r2SCAN+rVV10 run on TaCl₅/TiN(100) adsorption system with a bare substrate, adsorbed without dissociation, 0.86/nm² finished: shortest Cl-Ti bond length between adsorbate and surface = 2.46 angstrom, shortest Ta-N bond length between adsorbate and surface = 2.14 angstrom, largest change in Ta-Cl bond length on adsorption = 0.163 angstrom